Simulation summary

formula; space group; case; functional; remark; E_vac − E_VBM [eV]; experiment
In3AsP2; Cc; (101) surface, ending in In3AsP2 over In3AsP2, from the bulk band edges; HSE06 hybrid DFT; -; 5.44; -
lanthanum diphosphide(110); No. 9; top layer a half-occupied layer of P, then P and LaP, from the bulk band edges; HSE06 hybrid DFT; -; 4.55; -
Cd4STe3(110); No. 31; top layer CdS, then CdTe, from the bulk band edges; r²SCAN+rVV10; -; 5.58; -
MgO3Pd(10-11); No. 161; top layer O, then Mg, O and Pd, from the bulk band edges; HSE06 hybrid DFT; -; 7.67; -
double perovskite GeLa2MgO6(10-14); -; top layer O, then O and La2MgGeO2, from the bulk band edges; HSE06 hybrid DFT; -; 7.41; -
bismuth oxyselenide(101); No. 139; top layer Bi, then O, from the bulk band edges; HSE06 hybrid DFT; -; 4.52; Bi2O2Se (I4/mmm): ionisation energy 5.1 eV (n-type, valence band level)
rhodonite (manganese(II) metasilicate); No. 2; (1-11) facet, top layer O (out of MnO2), then Mn (out of MnSiO2), O (out of MnO), Mn (out of MnO), SiO2 (out of MnSiO2), O, MnO (out of MnO2) and MnSiO, from the bulk band edges; r²SCAN+U; -; 5.78; -
SrGeOSe2; P212121; (011) surface, ending in Sr over Se, from the bulk band edges; HSE06 hybrid DFT; -; 4.85; -
Bi6SnTe10(0001); No. 166; top layer Te, then Bi, Te, Bi, Te, Te, Bi, Te and Sn, from the bulk band edges; r²SCAN+rVV10; -; 5.10; -
BaCr2La2O9Ti(110); No. 65; top layer CrO2, then La, from the bulk band edges; HSE06 hybrid DFT; -; 5.78; -
HfNb3O6; R-3; (11-20) surface, ending in O over O (out of NbO2), NbO (out of NbO2) and NbO, from the bulk band edges; HSE06 hybrid DFT; -; 5.60; -
IrLiO6Sr3(010); No. 15; top layer 2 Sr, then 2 O, from the bulk band edges; r2SCAN meta-GGA; -; 2.48; -
Ag2F8PdSn(100); No. 2; top layer Ag, then F, from the bulk band edges; HSE06 hybrid DFT; -; 7.72; -
Ba2N8Si5(100); No. 31; top layer a half-occupied layer of Si2N4, then Ba2Si3N4, from the bulk band edges; HSE06 hybrid DFT; -; 5.73; -
NaTb(SO4)2·H2O(10-10); No. 152; top layer O, then O and O, from the bulk band edges; HSE06 hybrid DFT; 4f levels left out; 9.04; -
SnSe5; C2/m; (100) surface, ending in 2 Se over SnSe, from the bulk band edges; r²SCAN+rVV10; -; 5.90; -
cobaltite (cobalt arsenide sulfide); -; (100) facet, top layer AsS, then 2 Co, from the bulk band edges; HSE06 hybrid DFT; -; 5.97; -
BaO4Sn3(21-30); No. 190; top layer Sn, then Sn, 2 O (out of Sn2O2), BaO (out of BaSnO), BaO, Sn, Sn, SnO2 (out of Sn2O2) and 2 O, from the bulk band edges; r2SCAN meta-GGA; -; 4.86; -
S4SbTl3(010); No. 2; top layer Tl, then S, from the bulk band edges; HSE06 hybrid DFT; -; 5.12; -
BiMgO3(001); No. 14; top layer MgO, then MgO, from the bulk band edges; HSE06 hybrid DFT; -; 6.61; -
ErS2Tl(10-110); No. 166; top layer S, then TlEr, from the bulk band edges; r²SCAN+rVV10; 4f levels left out; 4.78; -
BaFS(110); No. 12; top layer Ba, then F, from the bulk band edges; HSE06 hybrid DFT; -; 4.33; -
Cl5CoCs3(100); No. 140; top layer Cs, then 2 Cl, from the bulk band edges; HSE06 hybrid DFT; -; 6.61; -
Ag2In2SSe3(110); No. 5; top layer Ag, then Se, Ag and Se, from the bulk band edges; HSE06 hybrid DFT; -; 5.96; -